First-principles data

r2SCAN+rVV10//rev-vdW-DF2 run on NH2 on EtCp-precovered Ir(111) (1.2 EtCp/nm²), slab area 1.61 × 10⁻¹⁴ cm² per cell (remark: the same calculation in rev-vdW-DF2 missed its lab check on clean surfaces) finished: formation energy w.r.t. NH3(g) + H2(g) = -0.37 eV
r2SCAN run on oxygen vacancy near the a-Al2O3/a-InGaZn4O7 interface, with the Fermi level at the a-InGaZn4O7 VBM and O2 molecules as reference state, 5.0 Å into a-InGaZn4O7 from interface 2, bonds to 1 gallium, 3 indium and 1 zinc (remark: one site in one model; not checked against measurements) finished: E^f (q = +1) = 2.00 eV, E^f (q = 0) = 3.39 eV
rev-vdW-DF2 run on surface-bound SiHF on silicon-terminated tetragonal MoSi2(112) (remark: this method missed its lab check) finished: E_f [HF(g)/SiH4(g)/H2(g) reference] = -1.69 eV
optB88-vdW//rev-vdW-DF2 run on Mo(321) with adsorbed SiHCl (remark: the same calculation in rev-vdW-DF2 missed its lab check) finished: E_f [SiH4(g)/HCl(g)/H2(g) reference] = -2.96 eV